DFT results

monoclinic SrTiSiO5 (#15) by r2SCAN meta-GGA -> ratio of bulk modulus to shear modulus 2.31, longitudinal speed of sound 7.29 km s⁻¹, vt 3.82 km s⁻¹, average sound speed v_avg 4.27 km s⁻¹, Debye temperature 553 K, minimal lattice thermal conductivity (k_min) 1.6 W/m-K
trigonal intermetallic ScMgAu2Zn2 (#164) by r2SCAN meta-GGA (remark: metallic, and in good metals electrons carry most of the heat) -> ratio of bulk modulus to shear modulus 2.58, longitudinal speed of sound 3.93 km s⁻¹, vt 1.99 km s⁻¹, average sound speed v_avg 2.23 km s⁻¹, Debye temperature 255 K, minimal lattice thermal conductivity (k_min) 0.65 W/m-K
monoclinic Ag2Cu3F8 (silver copper fluoride) (#12) by r2SCAN meta-GGA -> ratio of bulk modulus to shear modulus 5.42, longitudinal speed of sound 3.16 km s⁻¹, vt 1.22 km s⁻¹, average sound speed v_avg 1.38 km s⁻¹, Debye temperature 172 K, minimal lattice thermal conductivity (k_min) 0.54 W/m-K
rhombohedral Y4Se3 (yttrium selenide) (#166) by r2SCAN+rVV10 (remark: metallic, and in good metals electrons carry most of the heat) -> ratio of bulk modulus to shear modulus 2.04, longitudinal speed of sound 4.68 km s⁻¹, vt 2.55 km s⁻¹, average sound speed v_avg 2.84 km s⁻¹, Debye temperature 287 K, minimal lattice thermal conductivity (k_min) 0.63 W/m-K
tetragonal intermetallic CoNi5Zn4 (#123) by r2SCAN meta-GGA (remark: metallic, and in good metals electrons carry most of the heat) -> ratio of bulk modulus to shear modulus 2.39, longitudinal speed of sound 5.57 km s⁻¹, vt 2.88 km s⁻¹, average sound speed v_avg 3.23 km s⁻¹, Debye temperature 427 K, minimal lattice thermal conductivity (k_min) 1.2 W/m-K
MnNiPdPt (Pmmm) by r2SCAN meta-GGA (remark: metallic, and in good metals electrons carry most of the heat) -> ratio of bulk modulus to shear modulus 2.21, longitudinal speed of sound 4.84 km s⁻¹, vt 2.57 km s⁻¹, average sound speed v_avg 2.87 km s⁻¹, Debye temperature 357 K, minimal lattice thermal conductivity (k_min) 0.97 W/m-K
AgC4N3 (Ima2) by r2SCAN+rVV10 -> ratio of bulk modulus to shear modulus 6.89, longitudinal speed of sound 3.55 km s⁻¹, vt 1.24 km s⁻¹, average sound speed v_avg 1.41 km s⁻¹, Debye temperature 171 K, minimal lattice thermal conductivity (k_min) 0.56 W/m-K
triclinic Cu2AuF8 (copper gold fluoride) (#2) by r2SCAN+rVV10 -> ratio of bulk modulus to shear modulus 3.11, longitudinal speed of sound 3.28 km s⁻¹, vt 1.55 km s⁻¹, average sound speed v_avg 1.75 km s⁻¹, Debye temperature 223 K, minimal lattice thermal conductivity (k_min) 0.65 W/m-K
orthorhombic intermetallic Y2NiIr2 (#71) by r2SCAN meta-GGA (remark: metallic, and in good metals electrons carry most of the heat) -> ratio of bulk modulus to shear modulus 3.44, longitudinal speed of sound 4.32 km s⁻¹, vt 1.98 km s⁻¹, average sound speed v_avg 2.23 km s⁻¹, Debye temperature 248 K, minimal lattice thermal conductivity (k_min) 0.64 W/m-K
CrNi2Ru (Pmmn) by r2SCAN meta-GGA (remark: metallic, and in good metals electrons carry most of the heat) -> ratio of bulk modulus to shear modulus 2.11, longitudinal speed of sound 5.88 km s⁻¹, vt 3.17 km s⁻¹, average sound speed v_avg 3.54 km s⁻¹, Debye temperature 463 K, minimal lattice thermal conductivity (k_min) 1.3 W/m-K
monoclinic Sr4Zr4O11 (strontium zirconium oxide) (#6) by r2SCAN meta-GGA -> ratio of bulk modulus to shear modulus 1.74, longitudinal speed of sound 6.81 km s⁻¹, vt 3.88 km s⁻¹, average sound speed v_avg 4.32 km s⁻¹, Debye temperature 525 K, minimal lattice thermal conductivity (k_min) 1.4 W/m-K
La2ScVO6 (P21/c) by r2SCAN+U -> ratio of bulk modulus to shear modulus 2.07, longitudinal speed of sound 6.77 km s⁻¹, vt 3.67 km s⁻¹, average sound speed v_avg 4.09 km s⁻¹, Debye temperature 522 K, minimal lattice thermal conductivity (k_min) 1.4 W/m-K